the decomposition of surface-bound SiH2SiH2 to 2 surface-bound SiH2 fragments on the Mo(111) facet was studied in harmonic transition-state theory on optB88-vdW//rev-vdW-DF2 (remark: the same calculation in rev-vdW-DF2 missed its lab check on barriers; the barrier may be too low, as DFT didn't follow the whole path; the saddle is mainly another motion than the bond's breaking), where its log10 of the forward rate constant in s⁻¹ (200 °C) equals 7.1, its log10 of the forward rate constant in s⁻¹ (300 °C) equals 8.2, its log10 of the forward rate constant in s⁻¹ (400 °C) equals 9.0 and its log10 of the backward rate constant in s⁻¹ (300 °C, per site at unit coverages) equals -1.9. the reaction NH3* + O* → NH2* + OH* on Ru(10-15) precovered with 8.9 O per nm² (supercell area of 1.35 nm²) was studied in harmonic transition-state theory on r²SCAN+rVV10//rev-vdW-DF2 (remark: the same calculation in rev-vdW-DF2 missed its lab check on clean surfaces' barriers; the layer rearranges into a higher form than its reference, and a lower one may exist; the search may have missed a lower arrangement of the layer), where its log10 of the forward rate constant in s⁻¹ (200 °C, per site at unit coverages) equals 1.3, its log10 of the forward rate constant in s⁻¹ (300 °C, per site at unit coverages) equals 3.4, its log10 of the forward rate constant in s⁻¹ (400 °C, per site at unit coverages) equals 4.9 and its log10 of the backward rate constant in s⁻¹ (300 °C, per site at unit coverages) equals 4.0.